Within DFT (r2SCAN), a Zn atom (neighbours O at 1.96, 1.96 and 2.04 Å; H at 1.63 Å; nearest metal Zn at 2.96 Å; 1.63 Å from the defect) at interstitial H (charge -1; as H on metal; nearest metals Zn at 1.6 Å, Zn at 1.7 Å, In at 3.2 Å, In at 3.2 Å and Ga at 3.3 Å) in InGaZnO4 (amorphous) (remark: such values missed their lab check; a learned potential made the glass; usually not the lowest form at this charge; the sign means little, as η is near 1) is found to have a quadrupole coupling C_Q of ⁶⁷Zn of 13.5 MHz and a field-gradient asymmetry η of 0.92. The reaction Si2H6(g) → SiH3* + SiH3* (dissociative adsorption) at the two atoms of one dimer (bare Ge and bare Ge) on otherwise H-terminated Si0.5Ge0.5(001)-(2×1), coherently strained to Si (−2.0% strain) (periodic surface cell, 2.36 nm²) was studied in HSE06-D3(BJ)//r²SCAN+rVV10 (remark: r2SCAN+rVV10 missed its lab check on barriers; one random arrangement of the alloy), where its activation barrier (from the adsorbed state) equals 0.38 eV, its transition-state energy (relative to the separated reactants) equals -0.26 eV, its reverse barrier equals 2.08 eV and its overall barrier (largest rise from any state to a later one) equals 0.38 eV. Within CCSD(T)//ωB97X-D3(BJ), the gas-phase dissociative ionization e⁻ + SnMe(NH2) → SnMe⁺ + NH2 + 2 e⁻ (remark: not checked against measurements) is found to have a thermochemical threshold energy at 0 K of 10.04 eV. The twin lamella with a thickness of 3d (d = interplanar spacing) on (111) in Au in Fm-3m (both interfaces combined) was studied in DFT (r2SCAN) (remark: rough), where its expansion normal to the fault equals 0.04 Å.